Q: What does r²SCAN give for Ti5Co8Ir2In5 in I4/m?
A: The calculated density is 9.59 g/cm^3, the energy relative to competing phases is 11 meV atom⁻¹, the cohesive energy (E_coh) is 4.73 eV atom⁻¹ and the electronic density of states at the Fermi level N(EF) is 0.32 per eV per atom.

Q: What does r²SCAN give for HfRhAg3O5 in P-31m, #162?
A: The calculated density is 8.10 g/cm^3, the energy relative to competing phases is 51 meV atom⁻¹ and the cohesive energy (E_coh) is 4.89 eV atom⁻¹.